Calculated properties

crystal	space group	method	result
BeCm$_2$TiO$_6$	R-3	DFT (r2SCAN)	enthalpy of formation -3.27 eV per atom
Mn$_3$Pd$_7$O$_{20}$	P2/m	r2SCAN+U	cell volume per atom 11.1 Å³/atom
BaLa2O4	P63/mmc	r2SCAN, harmonic	lowest zone-centre optical mode frequency calculated with r2SCAN (negative if imaginary) 33 1/cm; ω$_{max}$(Γ) (r2SCAN, no LO-TO splitting) 510 1/cm; r2SCAN minimum phonon frequency ω$_{min}$ over cell-doubling modes (< 0 if imaginary) 20 1/cm; largest imaginary phonon frequency (r2SCAN, given as negative, 0 if none) 0 1/cm; maximum phonon wavenumber at the r2SCAN level 537 1/cm; ⟨ω$_{ph}$⟩ (r2SCAN) 230 1/cm
CsZn3AlSe5	P2221	r2SCAN+rVV10	computed band gap 1.76 eV